DFT results

amorphous SiO2 with 4.1 OH per nm², CF3C2H4SH adsorbed, 1.45 nm² cell by HSE06-D3(BJ)//r2SCAN+rVV10 (remark: not checked against measurements; one patch of a glass that a learned potential made; the slab has a lower form) => molecular ΔE_ads (negative for binding) -0.76 eV